{"compound": "monoclinic HfO2", "space_group": "P21/c", "system": "erbium replacing hafnium, charge -1", "method": "DFT-r2SCAN", "distance from Er to O (the 5th nearest O) [Å]": 2.28, "stretching force constant between Er and O (the 5th nearest O) [eV/Å²]": 3.0, "distance from Er to O (the 6th nearest O) [Å]": 2.30, "stretching force constant between Er and O (the 6th nearest O) [eV/Å²]": 1.7, "distance from Er to O (the 7th nearest O) [Å]": 2.32, "stretching force constant between Er and O (the 7th nearest O) [eV/Å²]": 1.9}